First-principles data

Crystal & Case & Theory & Remark & E$_{t}$ − E$_{v}$ (+2/+1), a-In$_{3}$GaZn$_{2}$O$_{8}$ [eV] & E$_{t}$ − E$_{v}$ (+2/0), a-In$_{3}$GaZn$_{2}$O$_{8}$ [eV] \\
\hline
O vacancy in the vicinity of the a-In$_{3}$GaZn$_{2}$O$_{8}$/a-Al$_{2}$O$_{3}$ interface & 0.6 Å into the amorphous In3GaZn2O8 from interface 2, at a site bonded to 1 Al + 1 Ga + 1 In & r2SCAN & one site in one model; one charge is only metastable; the glass itself may hold the carrier; not converged with the cell's size; a lower structure may be missing; the same calculation in HSE06 missed its lab check & 1.79 & 1.60 \\